DFT results

At the DFT (PBEsol) level, the band of the O-H stretch of OH bonded to Hf and Si (one mode per cell) at the reacting site before the step O-HfCl2(OH)* + H2O → O-HfCl(OH)2* + HCl (earlier: HfCl4 binds at O-H and loses Cl as HCl, then H2O replaces the grafted group's Cl with OH, releasing HCl) on hydroxylated α-cristobalite SiO2(101) (single silanols, 4.9 OH/nm²) (1.6 nm² cell) (remark: not checked against measurements; rough, from few k-points) shows an integrated IR absorption intensity per cell, summed over both in-plane polarisations of 170 km/mol.